Simulation summary

With DFT-HSE06, we obtain for a neutral Ge monovacancy in GeSi10Sn in P3m1 (48-atom cell) a calculated energy separation between the highest filled and lowest empty states of 0.000 eV.
With r²SCAN+D3(BJ), we obtain for neutral interstitial Sn in S8SnTi2Zr in P2/m (24-atom cell) a calculated energy separation between the highest filled and lowest empty states of 0.000 eV.
Calculations on a neutral P-on-Ga antisite (site 1 of 2) in In3Ga2Al3P8 in Pm (32-atom cell) with MS2 yield a calculated energy separation between the highest filled and lowest empty states of 0.000 eV.
With LDA+SOC, we obtain for Sb substituting for Ti in titanium disulfide (TiS2) in I4_1/amd (1 in 8) a calculated energy separation between the highest filled and lowest empty states of 0.000 eV.
Calculations on neutral interstitial Ga in As5Ga6Sb in Pmm2 (24-atom cell) with rMS-RPBEl yield a calculated energy separation between the highest filled and lowest empty states of 0.000 eV.
Calculations on a neutral In-on-As antisite in AsGaIn2Sb2 in P-4m2 (24-atom cell) with DFT-HSE06 yield a calculated energy separation between the highest filled and lowest empty states of 0.000 eV.
Calculations on Cl substituting for Se (site 1 of 3) in Hf2S5Se3Ti2 in Pm (1 in 6) with r²SCAN+D3(BJ) yield a calculated energy separation between the highest filled and lowest empty states of 0.000 eV.
Calculations on a neutral interstitial H atom in barium bromide (BaBr2) in P31m (27-atom cell) with vdW-DF-C09 yield a calculated energy separation between the highest filled and lowest empty states of 1.075 eV.
With HISS, we obtain for a neutral Sn monovacancy (next to 3 Se) in ordered SnS0.5Se0.5 in R3m (28-atom cell) a calculated energy separation between the highest filled and lowest empty states of 0.000 eV.
With DFT (LDA), we obtain for Mo substituting for Mn in CoMnSnTi in F-43m (1 in 8) a calculated energy separation between the highest filled and lowest empty states of 0.000 eV.
Calculations on Al substituting for Zn (site 1 of 2) in MgZnSe2 in Cm (under +0.8% of biaxial strain in the (10-10) plane ({211} on the underlying cubic axes), 1 in 8) with DD-r²SCANH yield a calculated energy separation between the highest filled and lowest empty states of 0.000 eV.
With r²SCAN+rVV10, we obtain for Co substituting for P in wurtzite-derived Mg2N3P (8.33% Co) a calculated energy separation between the highest filled and lowest empty states of 1.126 eV.
Calculations on CdSn3Se4 in R-3m with DFT-HSE06 yield a calculated energy separation between the highest filled and lowest empty states of 0.155 eV.
With optB88-vdW, we obtain for GaIn4P3Sb2 in F222 a calculated energy separation between the highest filled and lowest empty states of 0.000 eV.
With DFT (LDA), we obtain for Fe substituting for Al (site 3 of 3) in Al3In3P5Sb in Pm (1 in 6) (remark: doubtful: the moment doesn't fit the electron count, so bands are partly filled on this k-mesh) a calculated energy separation between the highest filled and lowest empty states of 0.000 eV.
Calculations on a neutral Cl monovacancy in BiCl6Cu2K in P-1 (30-atom cell) with DFT-PBEsol yield a calculated energy separation between the highest filled and lowest empty states of 0.698 eV.